Simulation summary

step 1,3-cyclohexadiene* → cyclo[CH$_2$CHCHCHCHCH]* + H* on Mo(110) bearing a precoverage of 2.7 CH$_2$CHCH$_2$ per nm², 1.12 nm² cell, chd: 1,3-cyclohexadiene
functional: harmonic transition-state theory on RPBE//rev-vdW-DF2
remark: the layer rearranges into a higher form than its reference, and a lower one may exist; may be too fast, as any rise to the separated fragments isn't counted; the reactant is unbound in this method, so this means little
log10 of the forward rate constant in s⁻¹ at 200 °C: 11.2
log10 of the forward rate constant in s⁻¹ at 300 °C: 11.5
log10 of the forward rate constant in s⁻¹ at 400 °C: 11.7